{"compound": "LaFI2", "space_group": "P63/mmc", "system": "sheet, 4 layers", "method": "HSE06+D3", "theoretical lowest direct band-gap energy E_dir [eV]": 3.776}
{"compound": "rhombohedral Sr4Pb4S4TeSe3", "space_group": "R3m", "method": "HSE", "theoretical VBM–CBM gap [eV]": 2.28}
{"compound": "monoclinic SrSnS2", "space_group": "P2_1/m", "system": "(010) surface plane, slab thickness = 8.3 Å", "method": "GGA-PBEsol", "valence band maximum below the vacuum level [eV]": 4.46}
{"compound": "orthorhombic BaMg4Pd", "space_group": "Pmma", "system": "point defect V_Pd×, cell size N_atoms = 24", "method": "GGA-PBEsol", "average DOS within approximately ±0.4 eV of the Fermi level [states/eV per atom]": 0.613}
{"compound": "6R-TaS2", "space_group": "R3m", "system": "point defect Nb_Ta (site 2 of 2), substituted fraction x = 1/8", "method": "DFT-LDA", "average DOS within approximately ±0.4 eV of the Fermi level [states/eV per atom]": 0.538}
{"compound": "tetragonal Sr2RuPt3Ge4", "space_group": "P-4m2", "system": "point defect Au_Pt (4-fold site), substituted fraction x = 1/9", "method": "PET-OMat-S (machine-learned potential)", "substitution energy E_sub [eV]": 1.13}
{"compound": "orthorhombic Hf2AlSi2", "space_group": "Immm", "method": "r²SCAN+SOC", "average DOS within approximately ±0.4 eV of the Fermi level [states/eV per atom]": 0.395}
{"compound": "Nb10Sn7", "space_group": "P-31m", "system": "neutral O interstitial, 34-atom cell", "method": "r²SCAN", "maximum host-atom displacement Δr_max [Å]": 0.397}
{"compound": "Ra2CuPoO6", "space_group": "Fm-3m", "system": "Sb substituting for Po, 1 in 4", "method": "HSE", "average DOS within approximately ±0.4 eV of the Fermi level [states/eV per atom]": 0.232}
{"compound": "Li2Mg2BiAs", "space_group": "P-4m2", "method": "PET-OMAD-S (machine-learned potential)", "Debye temperature from elastic constants [K]": 294.1}
{"compound": "cubic TbB12", "space_group": "Fm-3m", "system": "(001) surface plane, slab thickness = 7.4 Å", "method": "r²SCAN", "remark": "doubtful: differences from other cells or methods may come from unequal k-meshes, smearings or other settings", "spin polarization ratio near the Fermi energy [%]": 8.35}
{"compound": "L12 TiIr3", "system": "(311) surface plane, slab thickness = 6.9 Å", "method": "PET-MAD-S 1.6 (machine-learned potential)", "γ_surf [J/m^2]": 3.28}
{"compound": "trigonal TiVInC", "space_group": "P-3m1", "method": "r²SCAN+rVV10", "average DOS within approximately ±0.4 eV of the Fermi level [states/eV per atom]": 0.511}
{"compound": "monoclinic Mg2CdZn3S6", "space_group": "Cm", "system": "point defect Cd_Mg× (site 2 of 2), 24-atom supercell, referenced to the pure elements", "method": "AM05", "formation energy E_f [eV]": 1.53}
{"compound": "tetragonal Pt2Cu3", "space_group": "P4_2/m", "system": "point defect V_Pt×, Cu-rich environment, 40 atoms per supercell", "method": "MACE-MPA-0 (machine-learned potential)", "formation energy E_f [eV]": 0.98}
{"compound": "tetragonal Cu2CdGeTe4", "space_group": "I-42m", "system": "point defect Sc_Cd, substituted fraction x = 1/4", "method": "PET-OMat-S (machine-learned potential)", "substitution energy E_sub [eV]": -1.02}
{"compound": "orthorhombic Mg3V2O8", "space_group": "Cmce", "system": "point defect Br_O (site 1 of 3), substituted fraction x = 1/16", "method": "PBE0", "theoretical energy of the lowest unoccupied state relative to the highest occupied state [eV]": 3.683, "total spin moment m_s of the cell [Bohr magnetons]": 1, "largest atomic spin magnetic moment [Bohr magnetons]": 0.766}
{"compound": "monoclinic Na4GaI5", "space_group": "C2/m", "system": "(100) surface plane, slab thickness = 19.7 Å", "method": "SCAN", "valence band maximum below the vacuum level [eV]": 5.34}
{"compound": "orthorhombic Y2Te3", "space_group": "Fddd", "method": "r²SCAN+SOC", "remark": "doubtful: it includes the strain energy of another functional's geometry", "formation energy per atom [eV per atom]": -1.70}
{"compound": "tetragonal Zr2O", "space_group": "P4_2/mnm", "system": "(001) surface plane, slab thickness = 4.9 Å", "method": "HSE12s", "remark": "doubtful: it includes the strain energy of another functional's geometry", "γ_surf [J/m^2]": 1.79}
{"compound": "monoclinic Sc2Au2Zn3", "space_group": "C2/m", "system": "point defect Sc_Zn× (6-fold site), 28-atom supercell, referenced to the pure elements", "method": "r²SCAN", "formation energy E_f [eV]": 0.02}
{"compound": "rhombohedral Sn4S3Se4Te", "space_group": "R3m", "system": "point defect V_S×, 24-atom supercell, referenced to the pure elements", "method": "GGA-PBEsol", "formation energy E_f [eV]": 1.23}
{"compound": "monoclinic Ga3Al3P5As", "space_group": "P2", "method": "WC", "theoretical largest gap near E_F [eV]": 1.380, "theoretical energy of the lowest unoccupied state relative to the highest occupied state [eV]": 1.380}
{"compound": "cubic Fe4Ir4Mn4Al3Ga", "space_group": "P-43m", "method": "MACE-MPA-0 (machine-learned potential)", "formation energy per atom [eV per atom]": -0.32}